Computed values

Within PBEsol, NiAl2 [I4/mmm] is found to have a density of states within about 0.2 eV of the Fermi level of 0.396 states/eV per atom.

The (10-10) surface of CoPt2Ni3 [P-3m1] (6.8 Å thick film) was studied in PBEsol, where its density of states within about 0.2 eV of the Fermi level equals 1.470 states/eV per atom, its spin polarisation near the Fermi level equals -66.67 % and its largest spin moment on one atom equals 1.994 μB.

Within LDA, the (100) surface of MgIrP [Pnma] (12.7 Å film) (remark: doubtful) is found to have a density of states within about 0.2 eV of the Fermi level of 0.408 states/eV per atom.

Within optPBE-vdW, a (110)-oriented slab of Ru2AuAl3 (ca. 11 Å thick, in the ordered crystal's own setting, outermost Al sites occupied by Ga) is found to have a density of states within about 0.2 eV of the Fermi level of 0.355 states/eV per atom.